Calculated properties

HSE12 predicts that the (100) face of YLaSbO2 (space group I4mm, tetragonal) (9.8 Å film) (remark: doubtful: it includes the strain energy of another functional's geometry) has a surface energy σ of 0.84 J m-2.